DFT results

optB88-vdW run on W2SSe3 in Pmc21 (remark: doubtful) finished: mean electron effective mass = 0.51 electron masses
GGA-PBEsol run on In₃P₂As in P3m1, v_As[0] center, 24-atom cell finished: calculated widest gap near the Fermi level = 0.214 eV
PBE+D3(BJ) run on PdPtAsI in R3m, ultrathin sheet, 1 layer finished: mean distance to the nearest neighbour = 2.556 Å, height between the outermost atoms = 3.641 Å, lattice constant a = 3.962 Å
MS2 run on TiTaSi2 in P-6m2, (11-20) surface, 8.7 Å film (remark: doubtful: it includes the strain energy of another functional's geometry) finished: surface energy = 2.2 J/m²
optB88-vdW run on Ni₃Sn₄ (110) in C2/m, 11.4 Å film finished: surface energy = 1.2 J/m²
GGA-PBEsol run on HfC, (001)-oriented film, about 12 Å thick finished: lattice constant a = 3.256 Å, mean distance to the nearest neighbour = 2.265 Å, height between the outermost atoms = 9.278 Å
PET-OMAD-S (machine-learned potential) run on ordered Ba₀.₇₅Sr₀.₂₅ in Fm3̄m finished: volume = 56 Å³ per atom
PET-OMAD-S (machine-learned potential) run on CuPt-ordered GaAs₀.₅Sb₀.₅ (112̄0) in R3m, 4.2 Å film finished: surface energy = 0.5 J/m²
GGA-PBEsol run on InFeO₃ in P6₃/mmc, v_Fe[0] center, 30-atom cell finished: mean outward shift of the defect site's first shell of neighbours = 0.289 Å, largest shift of a host atom = 0.403 Å
r²SCAN run on ZnTe, Se_Te center, 1 in 16 finished: lattice constant a = 6.083 Å, mean distance from the doped site to its 4 nearest neighbours = 2.495 Å, change in volume per atom = -1.487 %
revTPSS run on ordered Ga₀.₂Al₀.₈Sb (010) in Imm2, 10.9 Å film finished: ionization potential = 4.8 eV
PBE+D3(BJ) run on hexagonal CsMgCl3 in P63/mmc, neutral Cs interstitial, 30-atom cell finished: net spin moment of the cell = 0.997 μB, largest spin moment on one atom = 0.132 μB